Computed values

Calculations on a surface Hf atom (bonded to 7 O; 1.6 Å below the adsorbate-free surface's top heavy atom) beside intact adsorbed SiH2(NMe2)2 on hydroxylated monoclinic HfO2(-111), with 2.3 terminal OH and 2.3 bridging OH per nm² (coverage 0.76 per nm²) with r²SCAN on r²SCAN+rVV10 geometries (remark: a bond of the surface opens) yield an initial-state Bader charge of Hf (no core hole) of 2.68 e and a final-state Bader charge of Hf, including the core-hole charge of 2.83 e.
Calculations on a Hf atom (bonded to 4 N, and to 2 F of the surface) of intact adsorbed Hf(NMe2)4 on AlN(10-10), with one F on each top Al and one H on each top N (θ = 1.08 nm⁻²) with r²SCAN on r²SCAN+rVV10 geometries yield an initial-state Bader charge of Hf (no core hole) of 2.43 e, a final-state Bader charge of Hf, including the core-hole charge of 2.43 e and a Bader electrons gained by the adsorbate upon core-hole creation (overestimates the charge transfer) of 0.14.
Calculations on a Hf atom (in a molecule with no bond to the surface; bonded to 3 N and 5 C) of intact adsorbed HfCp(NMe2)3 on (0001) face of beta-Si3N4 bearing 6.0 NH2 and 6.0 NH species per square nanometre (θ = 0.67 nm⁻²) with r²SCAN on r²SCAN+rVV10 geometries yield an initial-state Bader charge of Hf (no core hole) of 2.28 e, a final-state Bader charge of Hf, including the core-hole charge of 2.23 e and a Bader electrons gained by the adsorbate upon core-hole creation (overestimates the charge transfer) of 0.06.
Calculations on substitutional hafnium (HfW) in tungsten [Im-3m, cubic] with r²SCAN yield a Hf Bader charge of 1.30 e, a local magnetic moment on Hf of 0 μ_B, a V_rel of 3.9 Å3 and a minimum Hf-W distance of 2.79 Å.
Calculations on a carbon-for-oxygen substitution next to a lanthanum-for-zirconium substitution (CO–LaZr) in HZO [Pc, monoclinic] (-1 charge state, polar o-phase, Hf and Zr ordered on alternate (001) planes, O site with O–Hf = 2.13–2.25 Å (×2) and O–Zr = 2.13–2.26 Å (×2)) with r²SCAN yield a Bader charge of one Hf atom 2.8 Å from the defect center of 2.56 e, a Bader charge of one O atom 3.0 Å from the defect center of -1.35 e, a Bader charge of one O atom 3.1 Å from the defect center of -1.31 e, a mean Bader charge on 2 O atoms at 3.2 Å from the defect centre of -1.31 e, a Bader charge of one O atom 3.3 Å from the defect center of -1.34 e and a Bader charge of one O atom 3.7 Å from the defect center of -1.31 e.
With r²SCAN, we obtain for a hafnium-for-aluminum substitution next to a hafnium-for-aluminum substitution (HfAl–HfAl) in α-alumina (charge -2, atom: Hf with 6 O at 2.02 to 2.29 Å, part of the defect) a ground-state partial charge on hafnium from Bader analysis of 1.69 e.
Calculations on Si on Hf's site next to a vacancy of O in HfSiO4 [I41/amd] (charge -2, atom: Hf with 7 O at 2.03 to 2.34 Å, 2.2 Å from the defect) with r²SCAN yield a ground-state partial charge on hafnium from Bader analysis of 2.61 e and a change in Hf Bader charge relative to the perfect crystal of -0.13 e.
Calculations on a Hf atom (bonded to 4 Cl, and to O of the surface) of intact adsorbed HfCl4 on bare h-La2O3(0001) (θ = 0.83 nm⁻²) with r²SCAN on r²SCAN+rVV10 geometries yield an initial-state Bader charge of Hf (no core hole) of 2.39 e.